Calculated properties

With r2SCAN+rVV10, we obtain for the reaction [C6H6N]* + MoO2Cl2 → Cl* + [C6H6N]MoO2Cl at a full inhibitor layer of aniline (bound by aniline + NH2* → C6H6N* + NH3; 3.8 per nm²), less one molecule per cell, on amine-functionalized monoclinic HfO2(001) bearing 3.8 bridging NH2 and 3.8 bridging OH groups per square nanometer (1.06 nm² cell) (remark: not checked against measurements; in the adsorbed product the ligand only bridges to the surface; the slab has a lower form) a reaction energy with the products still adsorbed, referenced to the separated reactants of -1.24 eV.
Calculations on the reaction Zr(NMe2)4 → Zr(NMe2)3* + NMe2* (Zr(NMe2)4 = tetrakis(dimethylamido)zirconium) at a full inhibitor layer of butanethiol (bound by BuSH + OH* → C4H9S* + H2O; 3.0 per nm²), less one molecule per cell, on hydroxylated ZrO2(-111) in the monoclinic phase, with 4.5 bridging OH/nm² (1.33 nm² cell) with ωB97M-V//r2SCAN+rVV10 (remark: not checked against measurements; in the adsorbed product the ligand only bridges to the surface) yield a reaction energy with the products still adsorbed, referenced to the separated reactants of -2.39 eV.